Simulation summary

r²SCAN shifted to the HSE06 gap predicts that IrNa$_2$K$_2$O$_4$ [P2$_1$/c] has a threshold energy for direct absorption of 10 per micrometer of 3.01 eV. DFT (r2SCAN) gives CuRuO$_5$As [P$\bar{1}$] a magnitude of the As quadrupole coupling constant of 34.3 MHz and a highest-frequency As NQR line of 17.7 MHz. DFT (r2SCAN) gives Li2Au [Pnma] a principal EFG component V$_{zz}$ at the Au site of -10.2 ×10²¹ V/m², an EFG asymmetry parameter η at the Au site of 0.99, a magnitude of the Au quadrupole coupling constant of 135 MHz and a highest-frequency Au NQR line of 77.8 MHz. DFT (r2SCAN) gives iridium-193 Mössbauer spectra of Ir$_4$MgGe$_6$ [I$\bar{4}$2m] a quadrupolar splitting for Ir of 0.90 mm/s, a principal EFG component V$_{zz}$ at the Ir site of 5.77 ×10²¹ V/m² and an EFG asymmetry parameter η at the Ir site of 0.27. r²SCAN with HSE06 band edges predicts that a vacant oxygen site in MgNb$_2$O$_6$ (magnesium niobate) [Pbcn] (Wyckoff 8d, x = 0.08, y = 0.12, z = 0.59) (remark: further charges may be stable) has a classical activation energy for non-radiative capture of a hole by the defect with charge +1 of 1.91 eV. r²SCAN with spin–orbit coupling predicts that CrLi$_6$Br$_8$ [I4/mmm] has an orbital magnetic moment of chromium with spins along the a axis of 0.004 Bohr magnetons. DFT (r2SCAN) gives Al$_3$Ru$_4$Cr [P4/mmm] a Neel temperature of 288 K. hybrid DFT (HSE06) predicts that gold at an interstitial site in melt-quenched amorphous LaAlO$_3$ (remark: this method missed its lab check; a learned potential made the glass) has a site-to-site standard deviation of the vertical transition level (+2 → +1) relative to the valence band maximum of 0.33 eV, a site-to-site standard deviation of the vertical transition level (0 → +1) relative to the valence band maximum of 0.22 eV, a site-to-site standard deviation of the vertical transition level (0 → -1) relative to the valence band maximum of 0.16 eV and a site-to-site standard deviation of the vertical transition level (-1 → 0) relative to the valence band maximum of 0.21 eV.